We ran PBEsol on orthorhombic strontium hafnium titanium oxide Sr₂HfTiO₆ in No. 38 (-0.8% biaxial strain in the (010) plane) and found that its hole mass (harmonic mean over directions) is 1.248 m_e, its energy relative to the unstrained cell is 1.830 meV/atom and its mean in-plane stress, positive in tension is -2.627 GPa.

We ran PBE on cubic sodium potassium bismuth fluoride Na₂KBiF₆ in No. 225 and found that its hole mass (harmonic mean over directions) is 2.018 m_e.